Calculated properties

FeCo3Pt2 in #10 by optB86b-vdW => D(E) averaged from about 0.2 eV below to about 0.2 eV above E_F 1.123 states/eV per atom, spin polarization P close to the Fermi level -55.28 %, highest spin moment of any atom 2.698 Bohr magnetons
Ca2NiAuIn4 in Amm2 by optB88-vdW => D(E) averaged from about 0.2 eV below to about 0.2 eV above E_F 0.412 states/eV per atom
Sn2AsI in #166, using the Pb2AsI cell parameters by DFT (LDA) => D(E) averaged from about 0.2 eV below to about 0.2 eV above E_F 0.118 states/eV per atom
VPtTe4 in P-3m1 by LDA (VWN) => D(E) averaged from about 0.2 eV below to about 0.2 eV above E_F 0.636 states/eV per atom, spin polarization P close to the Fermi level 68.23 %, highest spin moment of any atom 1.638 Bohr magnetons
Si4GeSn3 in #3, uniaxial strain ε = +2.4% along [001] by AM05 => D(E) averaged from about 0.2 eV below to about 0.2 eV above E_F 0.041 states/eV per atom, E_strain 3.479 meV/atom, longitudinal stress in uniaxial tension (+) or compression (−) 1.860 GPa
Mo2CrMn3 in #166, ε_biax = +1% in the (0001) plane by MS-PBEl => D(E) averaged from about 0.2 eV below to about 0.2 eV above E_F 1.304 states/eV per atom, E_strain 2.379 meV/atom, mean in-plane stress (negative in compression) 4.006 GPa
Sr2GaGe in #38 by DFT (r2SCAN) => D(E) averaged from about 0.2 eV below to about 0.2 eV above E_F 0.352 states/eV per atom, average Fermi velocity 3.729 10⁵ m/s, polarization-averaged intraband plasma energy 2.184 eV, mean ρ_0 × λ over crystal directions 42.75 10⁻¹⁶ Ω m²
PdNiSn4 in #123, at 2 GPa by hybrid DFT (HSE06) => D(E) averaged from about 0.2 eV below to about 0.2 eV above E_F 0.331 states/eV per atom
La2NiP2 in I4/mmm, +1.5% biaxial strain in the (100) plane by r2SCAN-L => D(E) averaged from about 0.2 eV below to about 0.2 eV above E_F 0.281 states/eV per atom, E_strain 3.409 meV/atom, mean in-plane stress (negative in compression) 1.690 GPa
CaZn2In in P4/mmm by hybrid DFT (HSE06) => D(E) averaged from about 0.2 eV below to about 0.2 eV above E_F 0.426 states/eV per atom, arithmetic mean of the Voigt and Reuss shear moduli 26.40 GPa, E_Hill 65.25 GPa, elastic stiffness coefficient c11 70.81 GPa, elastic stiffness coefficient c12 22.58 GPa, elastic stiffness coefficient c13 29.92 GPa
Ta2CrIr in #123, at 4 GPa by DFT (LDA) => D(E) averaged from about 0.2 eV below to about 0.2 eV above E_F 0.628 states/eV per atom, average Fermi velocity 4.045 10⁵ m/s
CaMg6Sc in #187, using the CaMg6Y cell parameters by r2SCAN-L => D(E) averaged from about 0.2 eV below to about 0.2 eV above E_F 0.778 states/eV per atom
TiRuSi2 in #31 by rSCAN => D(E) averaged from about 0.2 eV below to about 0.2 eV above E_F 0.568 states/eV per atom
HfNi6Al in P-6m2, on the lattice of HfNi6Sn by HSE12 => D(E) averaged from about 0.2 eV below to about 0.2 eV above E_F 0.201 states/eV per atom
SrMgPd6 in P4/mmm by DFT (r2SCAN) => D(E) averaged from about 0.2 eV below to about 0.2 eV above E_F 0.833 states/eV per atom
AuPbBi in #216, using the AuSnBi cell parameters by DFT (PBEsol) => D(E) averaged from about 0.2 eV below to about 0.2 eV above E_F 0.369 states/eV per atom, average Fermi velocity 8.680 10⁵ m/s
Ba2Zn2SiAl in #187, using the Ba2Zn2SiSn cell parameters by hybrid DFT (HSE06) => D(E) averaged from about 0.2 eV below to about 0.2 eV above E_F 0.524 states/eV per atom
B2 IrAl in #221, ε_biax = +2.25% in the (110) plane by M06-SX => D(E) averaged from about 0.2 eV below to about 0.2 eV above E_F 0.135 states/eV per atom, E_strain 15.33 meV/atom, mean in-plane stress (negative in compression) 6.897 GPa
BaNi2Ga2 in C2/m by rSCAN => D(E) averaged from about 0.2 eV below to about 0.2 eV above E_F 0.612 states/eV per atom
SrLaPdIn in #216 by LDA+SOC => D(E) averaged from about 0.2 eV below to about 0.2 eV above E_F 0.806 states/eV per atom, average Fermi velocity 3.683 10⁵ m/s
Rb2In2PbSn in P4mm by WC (remark: doubtful) => D(E) averaged from about 0.2 eV below to about 0.2 eV above E_F 0.223 states/eV per atom
PtPbBiO6 in P312 by optB88-vdW => D(E) averaged from about 0.2 eV below to about 0.2 eV above E_F 0.374 states/eV per atom
CuO in #131, using the AgO cell parameters by vdW-DF => D(E) averaged from about 0.2 eV below to about 0.2 eV above E_F 0.693 states/eV per atom, average Fermi velocity 2.528 10⁵ m/s
Ru5Ga in #65, using the Fe5Ga cell parameters by DFT (r2SCAN) => D(E) averaged from about 0.2 eV below to about 0.2 eV above E_F 0.957 states/eV per atom